DFT results

Task: estimate the GGA-PBEsol result for the (110) surface plane of BiNa [P4/mmm] (12.2 Å thick film).
Answer: average DOS within approximately ±0.2 eV of the Fermi level 0.604 states/eV per atom

Q: What does GGA-PBEsol give for a (101̄0)-oriented slab of TaN (about 8 Å thick, with niobium in place of the outermost tantalum)?
A: The average DOS within approximately ±0.2 eV of the Fermi level is 0.415 states/eV per atom.

Q: What does GGA-PBEsol give for the (112̄0) surface plane of AlCo [R3̄m] (6.7 Å thick film)?
A: The average DOS within approximately ±0.2 eV of the Fermi level is 1.040 states/eV per atom, the spin polarisation near the Fermi level is -42.18 % and the largest local spin magnetic moment μ_spin is 1.054 μ_B.

Task: estimate the GGA-PBE result for the (010) surface plane of Al₇Cu [Cmmm] (17.3 Å thick film) (remark: doubtful: the k-mesh, or the interpolation on it, may be too coarse).
Answer: average DOS within approximately ±0.2 eV of the Fermi level 0.407 states/eV per atom